Calculated properties

Within r²SCAN, Al1 Ge3 La2 in Imm2 is found to have a lanthanum 5d occupation number per atom of 2.2, a band center ε_5d − EF of occupied La states of -2.35 eV, a lanthanum 4f occupation number per atom of 0.2, a band center ε_4f − EF of occupied La states of -1.66 eV, an aluminum 3p occupation number per atom of 2.0 and a band center ε_3p − EF of occupied Al states of -3.43 eV.
Within r2SCAN+rVV10, Br1 Cl2 O1 Ta1 in C2/m is found to have an average Bader volume of Ta of 10.6 Å^3, an average Bader volume of O of 14.4 Å^3, an average Bader volume of Br of 35.6 Å^3 and an average Bader volume of Cl of 28.7 Å^3.
Au1 La2 Zn1 in Fm-3m was studied in r²SCAN, where its E_f equals -0.56 eV atom⁻¹.
Within r2SCAN+rVV10, Cs2 Li2 Se4 Si1 in P-1 is found to have a conduction-band effective mass of 0.49 m_0.
Lu3RuO7 in Amm2 was studied in r²SCAN, where its maximum spin moment within an atomic sphere equals 1.51 μB and its altermagnetic stabilisation energy, min E_other − min EAM equals -0.2 meV per magnetic atom.
Nb2Fe3Pt4 in C2/m was studied in r²SCAN, where its absolute local spin moment on Nb including SOC equals 0.40 μB, its absolute local spin moment on Fe including SOC equals 3.01 μB, its absolute local spin moment on Pt including SOC equals 0.13 μB and its total spin mag. moment incl. SO coupling equals 8.20 μB per formula unit.
Within r²SCAN, Ag6Ga2Al3 in R-3m is found to have a G of 22.3 GPa, an E-modulus of 62.0 GPa, a lateral contraction ratio ν of 0.39, a density ρ of 7.85 g/cc, a modulus of hydrostatic compression of 96.5 GPa and a universal anisotropy of 2.0.
C8H18F6O6P2S2 in R-3m was studied in r2SCAN+rVV10 shifted to the HSE06 gap, where its direct absorption onset at α = 1 μm⁻¹ equals 7.69 eV, its computed energy difference ΔE (absorption onset minus band gap) equals 0.87 eV, its direct absorption onset at α = 10 μm⁻¹ equals 9.01 eV, its direct optical absorption coefficient α at λ = 589 nm equals 0.00 per μm and its photovoltaic efficiency limit of a 0.5 μm film from direct optical transitions equals 0.0 %.